{"formula": "Cs2HgSe", "sg": "Fm-3m", "xc": "r²SCAN", "remark": "doubtful", "hole eff. mass (directional harmonic avg.) [m0]": 1.073}